compound & case & method & remark & E$_{vac}$ − E$_{CBM}$ [eV] \\
\hline
SnGeBi4Te8 & sheet & PBEsol & doubtful & 4.90 \\
CrOBr & two-dimensional structure & PBEsol & - & 4.64 \\
Cd2SSe & sheet & LDA & doubtful & 5.03 \\
ordered WTe$_{1.5}$S$_{0.5}$ & two-dimensional structure, biaxial strain ε$_{∥}$ = -1.5% & LDA & doubtful & 3.92 \\
AsSbSTe$_{2}$ & two-dimensional structure, biaxial strain ε$_{∥}$ = +0.8% & PBE & doubtful & 5.08 \\
Sn2Ge2P2IBr & sheet, +1.5% biaxial strain in its plane & r2SCAN & doubtful & 4.30 \\
Bi2AsSb3Se4Te5 & sheet & LDA & doubtful & 4.66 \\
ZrSe2 & sheet, +2.4% uniaxial strain along a shortest lattice vector, other dimensions held & PBE0@PBE & - & 4.36 \\
InGaSe2 & sheet & HSE03 & doubtful & 4.19 \\
In$_{2}$S$_{3}$ & two-dimensional structure, constrained to the Sb$_{2}$S$_{3}$ lattice & TPSS & - & 4.04 \\
ordered Ge$_{0.5}$Sn$_{0.5}$S$_{2}$ & two-dimensional structure, constrained to the GeSnSe$_{4}$ lattice & PBE+D3(BJ) & - & 6.06 \\
HfSe$_{2}$ & two-dimensional structure, uniaxial strain of +0.8% in the sheet plane, transverse to the shortest primitive vector & PBEsol & - & 5.03 \\
TiSn$_{2}$Se$_{6}$ & two-dimensional structure, -1.5% uniaxial strain along the shortest lattice vector & HSE06 & doubtful: the result may owe much to the strain of another method's geometry & 5.70 \\
ZnSnBr$_{6}$ & two-dimensional structure & PBE+D3(BJ) & - & 5.00 \\
ordered In$_{0.75}$Ga$_{0.25}$Se & two-dimensional structure, biaxial strain ε$_{∥}$ = +2% & HSE06@PBE & - & 4.21 \\
Mg$_{2}$PbBr$_{6}$ & two-dimensional structure & HSE06@PBE & - & 3.13 \\
GeP & two-dimensional structure & PBEsol & - & 4.04 \\
CdCl2 & sheet & r²SCAN+rVV10 & - & 3.56 \\
BaSb$_{2}$Te$_{4}$ & two-dimensional structure & PBEsol & - & 4.55 \\
WS$_{2}$ & two-dimensional structure, biaxial strain ε$_{∥}$ = -1% & revPBE & - & 3.67 \\
ordered TiS$_{0.5}$Se$_{1.5}$ & two-dimensional structure & PBEsol & doubtful & 5.74 \\
ordered Sn$_{0.5}$Ge$_{0.5}$O$_{2}$ & two-dimensional structure, -0.8% uniaxial strain along the shortest lattice vector & PBEsol & - & 5.45 \\
WMoS4 & sheet, on the lattice of WMoSe4 & PBE & - & 4.77 \\
InTe & sheet & PBE0@PBE & - & 3.52 \\